{"compound": "InAl2P3", "space_group": "R3, No. 146", "system": "on the lattice of InGa2P3", "method": "HSE06@PBE", "theoretical bandgap energy [eV]": 2.41}